{"formula": "VHf3C2As2", "sg": "No. 156", "xc": "HISS", "average DOS within approximately ±0.4 eV of the Fermi level [states/eV per atom]": 0.315}